Computed values

alpha-quartz GeO2 (space group P3121), B on Ge's site, net spin 2 μB at charge +1 and 1 μB at charge 0, in a metastable form at charge +1; HISS (remark: the same atoms are lower as another defect; such values missed their lab check); vertical luminescence energy for conduction-band electron capture, initial defect charge +1: 4.29 eV; vertical optical ionization energy, hole to the valence band, initial charge state +1: 2.62 eV
m-HfO2, tungsten–silicon complex (W_Hf–Si_Hf), net spin 1 μB at charge -1 and 2 μB at charge -2, in a metastable form at charge -1; HSE06 (remark: may be a broken-symmetry spin state; the host also self-traps holes; such energies were too low in their lab check); vertical PL energy, valence band hole captured by the defect at q = -2: 3.48 eV
hexagonal La2O3 (space group P-3m1), Cr on La's site, net spin 5 μB at charge -2 and 4 μB at charge -3; HISS (remark: one charge is never the lowest (negative U); the spin is unsure; it has rearranged away from the named sites; the host also self-traps holes; such values missed their lab check); vertical PL energy, valence band hole captured by the defect at q = -3: 4.51 eV
4H-SiC (space group P63mc, #186), hydrogen–chlorine complex (H_i–Cl_C), on the quasi-cubic site of C, net spin 1 μB at charge +1 and 0 μB at charge 0, in a metastable form at charge 0; DD-r2SCAN (remark: depends on the cell's size; such values missed their lab check); vertical luminescence energy for conduction-band electron capture, initial defect charge +1: 0.25 eV; vertical excitation energy from the defect level to the CBM, initial charge state 0: 1.15 eV; vertical PL energy, valence band hole captured by the defect at q = 0: 2.35 eV; vertical optical ionization energy, hole to the valence band, initial charge state +1: 3.26 eV